trigonal K3 O6 Sb2 Y1 (P-3m1); HSE06; calculated band gap 3.86 eV
Na2Cd2PoO6 (C2/m); HSE06; calculated band gap 2.20 eV